When CuTlO2 (R-3m) (at 6 GPa) is calculated with PBE (remark: doubtful), the mean distance from the Tl site to its 2 nearest neighbours is 2.344 Å.